Calculated properties

MnP-type RhSi(010) with one O adatom per surface cell, 142 Å² surface cell
functional: r2SCAN
average Si-O bonding distance, added atoms to substrate atoms: 1.71 Å

Si-terminated C54 TiSi2(010) with one adsorbed O atom per cell, cut with its top layer 0.72 Å above the next (Ti) layer, 163 Å² surface cell, with a the shortest axis and c the longest
functional: r2SCAN
remark: the bare face reconstructs in this cell
average Si-O bonding distance, added atoms to substrate atoms: 1.64 Å
average Ti-O bonding distance, added atoms to substrate atoms: 1.88 Å